First-principles data

crystal & symmetry & case & functional & remark & result \\
\hline
(110) Cr$_{3}$W surface & Fm$\bar{3}$m & film 6.2 angstroms in thickness & r2SCAN & doubtful & surface energy γ 2.63 J/m^2 \\
InPdPtZr & F$\bar{4}$3m & Ge-for-In substitution (GeIn), 1 of 8 replaced & PBEsol & - & DOS near E$_{F}$ (about ±0.4 eV) 0.548 states/eV per atom \\
InScY$_{6}$N$_{8}$ & P2/m & neutral In-on-Y antisite (InY) (site 3 of 4), simulation box of 32 atoms & r2SCAN & - & calculated widest band gap in the vicinity of the Fermi level 1.193 eV; calculated HOMO-LUMO gap 1.193 eV \\
Cd4HgTe5 & I-4m2 & (100) surface, 9.2 Å film & r²SCAN+D3(BJ)-ATM & - & electron affinity 3.92 eV \\
Ga$_{3}$RhY$_{2}$ & - & (10$\bar{1}$0) slab, ~14 Å thick, indexed on the ordered crystal's axes & HSE06 & - & electron work function 3.12 eV \\
Au$_{4}$Y$_{2}$Mg$_{3}$ & - & (10$\bar{1}$0) slab, ~8 Å thick, indexed on the ordered crystal's axes & rev-vdW-DF2 & - & electron work function 3.53 eV \\
Sn$_{2}$Sb$_{2}$Se$_{5}$ & P$\bar{3}$m1 & neutral Se-on-Sb antisite (SeSb), 36-atom supercell, referenced to the pure elements & r²SCAN+rVV10 & - & defect formation enthalpy ΔH$_{f}$ 1.21 eV \\
Bi$_{2}$Pd$_{4}$Sr$_{3}$Sb$_{2}$ & P$\bar{3}$m1 & - & PBEsol & - & bulk elastic modulus 64 GPa \\
Cd2Zn3S2Se3 & Imm2 & neutral S-on-Se antisite (next to 4 Zn), 30-atom cell, from the pure elements & optPBE-vdW & doubtful: it includes the strain energy of another functional's geometry & defect formation enthalpy ΔH$_{f}$ -0.48 eV \\
PdPt$_{3}$W$_{2}$ & Pmm2 & - & PBEsol & - & Debye temperature derived from elastic moduli 370.4 K \\
(010) WYN$_{3}$ surface & Pmc2$_{1}$ & film 11.8 angstroms in thickness & HSE06 & - & calculated E$_{g}$ (direct) 2.611 eV \\
Mo$_{14}$TaZr & Cmmm & neutral He at an interstitial site ($\mathrm{He_{i}}$), 32-atom supercell, referenced to the pure elements & PET-OMAD-S (machine-learned potential) & - & defect formation enthalpy ΔH$_{f}$ 4.71 eV \\